Simulation summary

compound  system  functional  remark  Zn 1s BE shift (initial state only) vs. mean Zn BE of the defect-free film [eV]  defect-induced initial-state shift in the Zn 1s binding energy of the same atom [eV]
amorphous In-Ga-Zn-O (In:Ga:Zn = 1:3:6)  Zn atom (bonded to 3 O; to 4 O without the defect; 3.00 Å from the defect) at interstitial H (charge -1; as a hydroxyl; nearest metals Zn at 2.5 Å, Ga at 2.5 Å, Zn at 2.5 Å, Ga at 2.7 Å and Zn at 3.0 Å)  r²SCAN  not checked against measurements; a learned potential made the glass; metals trap two of the electrons, and in HSE06 such forms are almost never as stable as charge +1; includes a lasting rearrangement of the glass; without the cell's charged background, about 0.2 eV higher per unit of positive charge; with the core hole its sign may differ  0.44  0.79
a-Ga-Zn-O (cation ratio Ga:Zn = 1:5)  Zn atom (bonded to 5 O; 3.11 Å from the defect) at interstitial H (charge -1; as H on metal; nearest metals Zn at 1.6 Å, Zn at 1.8 Å, Zn at 3.1 Å, Zn at 3.2 Å and Ga at 3.3 Å)  r²SCAN  not checked against measurements; a learned potential made the glass; usually not the lowest form at this charge; without the cell's charged background, about 0.2 eV higher per unit of positive charge; with the core hole its sign may differ  -0.22  -0.09
amorphous In-Zn oxide (In:Zn = 1:2)  Zn atom (bonded to 4 O; 3.46 Å from the defect) at an O vacancy (charge +2; the missing O was bonded to 4 Zn; nearest metals Zn at 2.0 Å, Zn at 2.1 Å, Zn at 2.3 Å, Zn at 2.5 Å and Zn at 3.5 Å)  r²SCAN  not checked against measurements; a learned potential made the glass; includes a lasting rearrangement of the glass; without the cell's charged background, about 0.2 eV higher per unit of positive charge; with the core hole its sign may differ  0.23  -0.01
a-In-Zn-O (cation ratio In:Zn = 2:1)  Zn atom (bonded to 4 O; to 5 O without the defect; 2.36 Å from the defect) at an O vacancy holding one H (charge +1; as H on metal; the missing O was bonded to 3 In and 1 Zn; nearest metals In at 2.1 Å, Zn at 2.4 Å, In at 2.6 Å, In at 2.7 Å and In at 3.0 Å)  r²SCAN  not checked against measurements; a learned potential made the glass; includes a lasting rearrangement of the glass; without the cell's charged background, about 0.2 eV higher per unit of positive charge; with the core hole its sign may differ  0.45  0.51
amorphous In-Ga-Zn-O (In:Ga:Zn = 2:3:1)  Zn atom (bonded to 5 O; to 4 O without the defect; 3.43 Å from the defect) at an O vacancy with one H 2.9 Å away (charge -1; as H on metal; the missing O was bonded to 2 In and 2 Ga; the metals nearest to the vacant site are Zn at 0.9 Å, In at 2.2 Å, In at 2.4 Å, Ga at 2.6 Å and Zn at 3.4 Å)  r²SCAN  not checked against measurements; a learned potential made the glass; metals trap two of the electrons, and in HSE06 such forms are almost never as stable as charge +1; without the cell's charged background, about 0.2 eV higher per unit of positive charge; with the core hole its sign may differ  -0.14  0.40
amorphous Ga-Zn oxide (Ga:Zn = 1:1)  Zn atom (bonded to 4 O; 3.40 Å from the defect) at an O vacancy holding one H (charge -1; as H on metal; the missing O was bonded to 2 Ga and 1 Zn; nearest metals Ga at 1.2 Å, Ga at 1.7 Å, Zn at 2.7 Å, Ga at 3.5 Å and Zn at 3.6 Å)  r²SCAN  not checked against measurements; a learned potential made the glass; metals trap two of the electrons; without the cell's charged background, about 0.2 eV higher per unit of positive charge; with the core hole its sign may differ  -0.08  0.28
a-In-Zn-O (cation ratio In:Zn = 1:3)  Zn atom (bonded to 4 O; 2.87 Å from the defect) (the higher in shift of 2 such) at an O vacancy (charge +2; the missing O was bonded to 2 In and 2 Zn; nearest metals In at 2.4 Å, In at 2.5 Å, Zn at 2.5 Å, Zn at 2.9 Å and Zn at 2.9 Å)  r²SCAN  not checked against measurements; a learned potential made the glass; without the cell's charged background, about 0.2 eV higher per unit of positive charge; with the core hole its sign may differ  0.61  0.23
amorphous In-Ga-Zn-O (In:Ga:Zn = 1:1:2)  Zn atom (bonded to 4 O; to 5 O without the defect; 2.33 Å from the defect) at an O vacancy (charge +2; the missing O was bonded to 1 Ga and 3 Zn; nearest metals Zn at 2.1 Å, Zn at 2.3 Å, Ga at 2.9 Å, Zn at 2.9 Å and Zn at 3.4 Å)  r²SCAN  not checked against measurements; a learned potential made the glass; without the cell's charged background, about 0.2 eV higher per unit of positive charge; with the core hole its sign may differ  0.48  0.08